Computed values

compound & symmetry & method & average nearest-neighbor distance at the 15-coordinate Sm site [Å] \\
\hline
Sm$_2$MnIr$_2$ & C2/m, No. 12 & GGA-PBEsol & 3.272 \\